Calculations on Rb6PbBr8 [No. 148] with r²SCAN+SOC yield a hole-band spin splitting of 0.00 meV, a k-linear spin-splitting coefficient of the valence band of 0.00 eV Å, a spin splitting of the conduction band of 0.00 meV and a k-linear conduction-band spin-splitting coefficient of 0.00 eV Å.
Calculations on Ba2InF7 [P21/c] with r²SCAN+SOC yield a hole-band spin splitting of 0.00 meV, a k-linear spin-splitting coefficient of the valence band of 0.00 eV Å, a spin splitting of the conduction band of 0.00 meV and a k-linear conduction-band spin-splitting coefficient of 0.00 eV Å.